Simulation summary

Calculations on BaGa(BO3)F2 in P63/m with r2SCAN shifted to the HSE06 gap yield an onset of direct absorption at 1 per μm of 7.71 eV, a calculated onset above band gap of 0.49 eV, an onset of direct absorption at 10 per μm of 8.42 eV, a direct absorption at 589 nm of 0.00 per μm and an efficiency of an ideal solar cell 0.5 μm thick by direct absorption of 0.0 %.
With r2SCAN shifted to the HSE06 gap, we obtain for Mg3CdS4 in P-43m an onset of direct absorption at 10 per μm of 4.67 eV, a direct absorption at 589 nm of 0.00 per μm and an efficiency of an ideal solar cell 0.5 μm thick by direct absorption of 0.3 %.